Calculations on gaseous SnCl2(C2H4) (name: dichloro(ethylene)tin) with ωB97M-V//ωB97X-D3(BJ) yield a change in the cation's energy on relaxing from the neutral's geometry of -0.52 eV and a change in the anion's energy on relaxing from the neutral's geometry (the anion is in loosely held pieces) of -0.80 eV. With ωB97M-V//ωB97X-D3(BJ), we obtain for gaseous IrCp(CO)(N2) (name: carbonyl(cyclopentadienyl)(dinitrogen)iridium) a change in the cation's energy on relaxing from the neutral's geometry of -0.25 eV. Calculations on gaseous OsOCl3 (name: trichlorooxoosmium) with ωB97M-V//ωB97X-D3(BJ) yield a change in the cation's energy on relaxing from the neutral's geometry of -0.29 eV and a change in the anion's energy on relaxing from the neutral's geometry of -0.33 eV. Calculations on gaseous WOCl (name: chlorooxotungsten) with ωB97M-V//ωB97X-D3(BJ) yield a change in the cation's energy on relaxing from the neutral's geometry of -0.58 eV. With ωB97M-V//ωB97X-D3(BJ), we obtain for gaseous Mg(EtCp) (name: (ethylcyclopentadienyl)magnesium) a change in the cation's energy on relaxing from the neutral's geometry of -0.22 eV and a change in the anion's energy on relaxing from the neutral's geometry of -0.28 eV. Calculations on gaseous FeCp2 (name: bis(cyclopentadienyl)iron) with ωB97M-V//ωB97X-D3(BJ) yield a change in the cation's energy on relaxing from the neutral's geometry of -0.11 eV. With ωB97M-V//ωB97X-D3(BJ), we obtain for gaseous GeMeCl (name: chloro(methyl)germanium) a change in the cation's energy on relaxing from the neutral's geometry of -0.34 eV and a change in the anion's energy on relaxing from the neutral's geometry of -0.18 eV. With ωB97M-V//ωB97X-D3(BJ), we obtain for gaseous C2HCl3 (name: trichloroethylene) a change in the cation's energy on relaxing from the neutral's geometry of -0.28 eV. Calculations on gaseous Al(NEt2)3 (name: tris(diethylamido)aluminium) with ωB97M-V//ωB97X-D3(BJ) yield a change in the cation's energy on relaxing from the neutral's geometry of -0.50 eV. With ωB97M-V//ωB97X-D3(BJ), we obtain for gaseous W(PF3)3 (name: tris(trifluorophosphine)tungsten) a change in the cation's energy on relaxing from the neutral's geometry of -0.68 eV and a change in the anion's energy on relaxing from the neutral's geometry of -0.16 eV. With ωB97M-V//ωB97X-D3(BJ), we obtain for gaseous TeCl(SH) (name: chloro(sulfanyl)tellurium) a change in the cation's energy on relaxing from the neutral's geometry of -0.20 eV and a change in the anion's energy on relaxing from the neutral's geometry of -1.37 eV. With ωB97M-V//ωB97X-D3(BJ), we obtain for gaseous ZrF(OH)3 (name: fluorotrihydroxozirconium) a change in the cation's energy on relaxing from the neutral's geometry of -0.76 eV. Calculations on gaseous BOBr (name: bromooxoboron) with ωB97M-V//ωB97X-D3(BJ) yield a change in the cation's energy on relaxing from the neutral's geometry of -0.11 eV. With ωB97M-V//ωB97X-D3(BJ), we obtain for gaseous Pd(CO)3 (name: tricarbonylpalladium) a change in the cation's energy on relaxing from the neutral's geometry of -1.01 eV and a change in the anion's energy on relaxing from the neutral's geometry of -0.10 eV.